Calculated properties

Crystal, Space group, System, Theory, Remark, Result, experimental value
orthorhombic MoTiSi₂, "Pmm2, #25", "In_{Si} (next to 2 Mo, 6 Si and 4 Ti), 1 in 16", LDA, -, electronic DOS in a window of about ±0.4 eV centered on the Fermi energy 0.505 states/eV per atom, -
tetragonal cadmium indium selenide, "P-42m, #111", -, mBJ, -, theoretical width of the largest electronic gap close to EF 1.867 eV; theoretical ε(lowest unoccupied) − ε(highest occupied) 1.867 eV, "band gap = 1.51 eV (α, 300 K, indirect, absorption)"
hexagonal Ge₃Si₃N₈, "P-6, #174", "V_{Ge} (q = 0), 42-atom cell", HSE06@PBE, -, theoretical width of the largest electronic gap close to EF 2.425 eV; theoretical ε(lowest unoccupied) − ε(highest occupied) 0.941 eV; total spin moment per cell 4 μ_B; maximum atom-resolved spin moment 0.344 μ_B, -
trigonal CdMgSe₂(11-20) surface, "P3m1, #156", 4.3 Å film, LDA, doubtful: it includes the strain energy of another functional's geometry, surface energy per unit area 0.5 J/m2, -
IrAsI, -, 2D form, PBEsol, doubtful, electronic DOS in a window of about ±0.4 eV centered on the Fermi energy 0.648 states/eV per atom, -
tetragonal Zn₂SO, "P-4m2, #115", -, PBEsol+D3, -, G_VRH 34.86 GPa; polycrystalline Young's modulus (Hill) 93.40 GPa; ΔE_mix vs. F-43m ZnO and F-43m ZnS 93.38 meV atom⁻¹; Poisson's ratio (Hill) 0.340; polycrystalline longitudinal elastic wave velocity vl 5.378 km s⁻¹; aggregate shear-wave velocity VS 2.650 km s⁻¹, -
TaSiC2, P63mc, "(10-10) surface, 13.9 Å film", PBE, -, electronic DOS in a window of about ±0.2 eV centered on the Fermi energy 0.317 states/eV per atom, -
hexagonal Co₂Mg, "P6₃/mmc, #194", "Ni_{Co} (site 2 of 2), 1 in 24", MACE-MPA-0 (machine-learned potential), -, substitutional energy -0.2 eV, -
hexagonal Pt₅La, "P6/mmm, #191", -, r2SCAN, -, volumetric mass density 16.50 g/cm³; average nearest-neighbor distance 2.774 angstrom; a 5.421 angstrom; unit-cell edge length c 4.406 angstrom; mean interatomic distance between platinum and its 6 nearest neighbouring atoms 2.704 angstrom, "a = 5.386, c = 4.378 Å (Cu5Ca type)"
orthorhombic AlGaScN₃, "Imm2, #44", "Ga_{Al} (q = 0), 30-atom cell, from the pure elements", revPBE, doubtful: it includes the strain energy of another functional's geometry, E_form 2.3 eV, -
KNbS2, P63/mmc, "(11-20) surface, 8.5 Å film", PBE, doubtful: so small a gap may close between the k-points, theoretical E_gap 0.1 eV, -
orthorhombic Ti₃Hf₃N₄O₆, "Amm2, #38", -, rVV10, doubtful: it includes the strain energy of another functional's geometry, E_form -2.7 eV per atom, -